Q: What does MEAM (force field) give for Ti (#191) (uniaxially strained by +1.5% along [0001])?
A: The lowest optical phonon at the zone centre (negative if imaginary) is 77.12 cm⁻¹.

Q: What does PBEsol+D4 give for CsRbNa2S2 (P4mm)?
A: The lowest optical phonon at the zone centre (negative if imaginary) is 59.94 cm⁻¹, the mean electronic relative permittivity is 3.858, the long-wavelength refractive index (mean over directions) is 1.964 and the birefringence (extraordinary less ordinary index) is 0.009.

Task: estimate the PET-OMat-S+D3(BJ) (machine-learned potential) result for CaO (uniaxially strained by -3% along [110]).
Answer: lowest optical phonon at the zone centre (negative if imaginary) 258.0 cm⁻¹

Q: What does PET-OMat-S (machine-learned potential) give for ordered GaAs0.25Sb0.75 (#25)?
A: The lowest optical phonon at the zone centre (negative if imaginary) is 48.93 cm⁻¹.

Q: What does SevenNet-0 (machine-learned potential) give for Mn2FeAl3 (#123) ([001], [110] shear strain component = +2.25%)?
A: The lowest optical phonon at the zone centre (negative if imaginary) is 128.4 cm⁻¹.

Q: What does PET-OMat-S (machine-learned potential) give for Cu4LiI5 (R-3m)?
A: The lowest optical phonon at the zone centre (negative if imaginary) is -31.43 cm⁻¹.

Q: What does LDA give for Mn2N (P63/mmc) (at 2 GPa)?
A: The lowest optical phonon at the zone centre (negative if imaginary) is 175.3 cm⁻¹.

Task: estimate the r2SCAN result for anti-Ruddlesden-Popper Sr4Sb2O (#139).
Answer: lowest optical phonon at the zone centre (negative if imaginary) -29.06 cm⁻¹

Q: What does PBEsol give for Cu2SnSb (#166)?
A: The lowest optical phonon at the zone centre (negative if imaginary) is 99.09 cm⁻¹.

Task: estimate the rVV10 result for TiPt2Se5Te (#8) (fixed ZrPt2Se5Te cell).
Answer: lowest optical phonon at the zone centre (negative if imaginary) 30.68 cm⁻¹

Task: estimate the HSE12s result for HfFeGa5 (#123) (uniaxially strained by -3.6% along [100]).
Answer: lowest optical phonon at the zone centre (negative if imaginary) 98.80 cm⁻¹

Task: estimate the HSE06 result for ZrCoNiSi2 (#119) (uniaxially strained by -2% along [001]).
Answer: lowest optical phonon at the zone centre (negative if imaginary) 166.2 cm⁻¹

Q: What does r2SCAN give for Lu2InSn3O6 (C2/m) (-3% biaxial strain in the (010) plane, other dimensions held)?
A: The lowest optical phonon at the zone centre (negative if imaginary) is 34.52 cm⁻¹.

Q: What does PBEsol give for ordered In0.6Al0.4P0.8Sb0.2 (#44) (uniaxially strained by +1.6% along [100])?
A: The lowest optical phonon at the zone centre (negative if imaginary) is 41.82 cm⁻¹.

Q: What does HSE06 give for ordered In0.4Al0.6P (#119)?
A: The lowest optical phonon at the zone centre (negative if imaginary) is 62.71 cm⁻¹.

Task: estimate the r2SCAN result for Mg2SnO4 (#164).
Answer: lowest optical phonon at the zone centre (negative if imaginary) -45.39 cm⁻¹, mean electronic relative permittivity 3.404, long-wavelength refractive index (mean over directions) 1.845 and birefringence (extraordinary less ordinary index) 0.092

Q: What does r2SCAN give for MnFe2 (#63) ((100) in-plane biaxial strain of -2.4%)?
A: The lowest optical phonon at the zone centre (negative if imaginary) is 175.4 cm⁻¹.

Q: What does r2SCAN+D3(BJ)-ATM give for AgGaSe2O8 (C2/m)?
A: The lowest optical phonon at the zone centre (negative if imaginary) is 54.08 cm⁻¹, the mean electronic relative permittivity is 3.340 and the long-wavelength refractive index (mean over directions) is 1.827.

Q: What does PBEsol give for Ni5Sn (#65)?
A: The lowest optical phonon at the zone centre (negative if imaginary) is 138.8 cm⁻¹.

Task: estimate the PBEsol result for Zr3Cd3Cu2 (#189).
Answer: lowest optical phonon at the zone centre (negative if imaginary) 63.51 cm⁻¹

Q: What does PBEsol give for WPt2Cu (#47)?
A: The lowest optical phonon at the zone centre (negative if imaginary) is 97.87 cm⁻¹.

Q: What does r2SCAN give for Mg2HgZn2S5 (I-4m2) (at 1.5 GPa)?
A: The lowest optical phonon at the zone centre (negative if imaginary) is 28.12 cm⁻¹, the mean electronic relative permittivity is 5.145, the long-wavelength refractive index (mean over directions) is 2.268 and the birefringence (extraordinary less ordinary index) is -0.058.

Task: estimate the r2SCAN result for orthorhombic perovskite SrZrO3 (#62) ([010], [100] shear strain component = +4.5%).
Answer: lowest optical phonon at the zone centre (negative if imaginary) 89.61 cm⁻¹, mean electronic relative permittivity 4.252 and long-wavelength refractive index (mean over directions) 2.062

Task: estimate the HSE06 result for NaICl2 (#15).
Answer: lowest optical phonon at the zone centre (negative if imaginary) 31.56 cm⁻¹

Q: What does r2SCAN give for Ta2Mn3Be (R-3m)?
A: The lowest optical phonon at the zone centre (negative if imaginary) is 123.4 cm⁻¹.

Task: estimate the PBEsol result for MgCd5Te6 (#146).
Answer: lowest optical phonon at the zone centre (negative if imaginary) 27.91 cm⁻¹

Q: What does r2SCAN+rVV10 give for Ca2PbI6 (#12)?
A: The lowest optical phonon at the zone centre (negative if imaginary) is 22.93 cm⁻¹.

Q: What does PBEsol give for ScCl3 (#221)?
A: The lowest optical phonon at the zone centre (negative if imaginary) is 74.26 cm⁻¹, the mean electronic relative permittivity is 3.635, the long-wavelength refractive index (mean over directions) is 1.907 and the birefringence (extraordinary less ordinary index) is 0.000.

Q: What does PBEsol give for MgTi2O4 spinel (#227)?
A: The lowest optical phonon at the zone centre (negative if imaginary) is 168.8 cm⁻¹.

Task: estimate the PET-OMat-S (machine-learned potential) result for In2Al2As3Sb (R3m) (+1% uniaxial strain along [1-100]).
Answer: lowest optical phonon at the zone centre (negative if imaginary) 25.54 cm⁻¹

Task: estimate the HSE06 result for ordered ZnS0.25Se0.75 (#47).
Answer: lowest optical phonon at the zone centre (negative if imaginary) -95.21 cm⁻¹

Task: estimate the LDA result for Mo2Zn (#164).
Answer: lowest optical phonon at the zone centre (negative if imaginary) 119.9 cm⁻¹